Computed values

| Compound | Space group | Method | DOS at E_F [per eV per atom] |
|---|---|---|---|
| Sr4YTi3O12 | #229 | DFT-r2SCAN | 0.30 |
| BaCuAgSb2 | #119 | r²SCAN+rVV10 | 0.31 |
| NaMo6Se8 | #148 | DFT-r2SCAN | 0.58 |
| Na3Li4Sn2 | #164 | DFT-r2SCAN | 0.27 |
| ZrNb2Si | Cmcm | DFT-r2SCAN | 0.76 |
| Cr5As4 | #87 | DFT-r2SCAN | 0.40 |
| Y5Pd2Bi | #140 | DFT-r2SCAN | 0.71 |
| Ca4YPd5 | #123 | DFT-r2SCAN | 0.35 |
| Hf2TiAs3 | #164 | DFT-r2SCAN | 0.42 |
| Nb2CBi2 | R-3m | r²SCAN+rVV10 | 0.47 |
| La3Pd4Zn2 | #12 | DFT-r2SCAN | 0.62 |
| RhPdZn2 | #123 | DFT-r2SCAN | 0.21 |
| Sr2RhPdBi4 | #38 | r²SCAN+rVV10 | 0.38 |
| RbFeIrAs2 | #119 | DFT-r2SCAN | 0.12 |
| SnSi23 | #223 | DFT-r2SCAN | 0.19 |
| Sc3Mg5 | Im-3m | DFT-r2SCAN | 0.67 |